Calculated properties

Q: What does r²SCAN-D4//ωB97X-D3(BJ) give for the gas-phase dissociative electron attachment e⁻ + CH2(SiMe3)2 → (CH3)3SiCH2Si(CH2)(CH3)2 + H⁻ (parent molecule: bis(trimethylsilyl)methane) (remark: not checked against measurements)?
A: The reaction threshold energy from thermochemistry at 0 K is 3.41 eV.

Q: What does r²SCAN-D4//ωB97X-D3(BJ) give for the gas-phase ion-pair formation e⁻ + Sn(OH)(dmamp) → Sn(dmamp)⁺ + OH⁻ + e⁻ (dmamp: 1-dimethylamino-2-methyl-2-propoxo) (remark: not checked against measurements)?
A: The reaction threshold energy from thermochemistry at 0 K is 7.86 eV.

Q: What does r²SCAN-D4//ωB97X-D3(BJ) give for the gas-phase dissociative electron attachment e⁻ + Si(CH2SiMe3)Cl3 → SiCl3 + CH2SiMe3⁻ (remark: not checked against measurements)?
A: The reaction threshold energy from thermochemistry at 0 K is 3.03 eV.

Task: estimate the r²SCAN-D4//ωB97X-D3(BJ) result for the gas-phase dissociative ionization e⁻ + SiMe2(NEt2) → SiMe(NEt2)⁺ + CH3 + 2 e⁻ (remark: not checked against measurements).
Answer: reaction threshold energy from thermochemistry at 0 K 9.21 eV

Task: estimate the PBE0-D3(BJ)//ωB97X-D3(BJ) result for the gas-phase dissociative electron attachment e⁻ + ZnMeI → ZnI⁻ + CH3 (remark: not checked against measurements).
Answer: reaction threshold energy from thermochemistry at 0 K 0.72 eV

Task: estimate the r²SCAN-D4//ωB97X-D3(BJ) result for the gas-phase dissociative electron attachment e⁻ + CuCp(CNMe) → Cu(CNMe) + Cp⁻ (CNMe: methyl isocyanide) (remark: not checked against measurements).
Answer: reaction threshold energy from thermochemistry at 0 K 2.10 eV

Q: What does ωB97M-V//ωB97X-D3(BJ) give for the gas-phase dissociative ionization e⁻ + Ni(CO)(PMe3) → Ni(PMe3)⁺ + CO + 2 e⁻ (remark: not checked against measurements; far from the other functionals; the double hybrid and the other functionals disagree)?
A: The reaction threshold energy from thermochemistry at 0 K is 7.25 eV.

Task: estimate the ωB97M-V//ωB97X-D3(BJ) result for the gas-phase dissociative ionization e⁻ + CF3OH → CF3O + H⁺ + 2 e⁻ (parent molecule: trifluoromethanol).
Answer: reaction threshold energy from thermochemistry at 0 K 18.46 eV

Task: estimate the PBE0-D3(BJ)//ωB97X-D3(BJ) result for the InBr⁺ + O + 2e⁻ channel in electron ionization of gaseous InOBr (remark: not checked against measurements).
Answer: reaction threshold energy from thermochemistry at 0 K 11.26 eV

Q: What does CCSD(T)//ωB97X-D3(BJ) give for the gas-phase EI fragmentation pathway PbBr2 + e⁻ → PbBr + Br⁺ + 2e⁻ (remark: not checked against measurements)?
A: The reaction threshold energy from thermochemistry at 0 K is 14.53 eV.

Q: What does ωB97M-V//ωB97X-D3(BJ) give for dissociative electron attachment to gas-phase SiF3(OAc) producing SiF3⁻ and OAc (remark: not checked against measurements)?
A: The reaction threshold energy from thermochemistry at 0 K is 2.94 eV.

Q: What does r²SCAN-D4//ωB97X-D3(BJ) give for the gas-phase dissociative electron attachment e⁻ + SnMe3(acac) → SnMe3⁻ + acac (acac: acetylacetonato) (remark: not checked against measurements)?
A: The reaction threshold energy from thermochemistry at 0 K is 1.65 eV.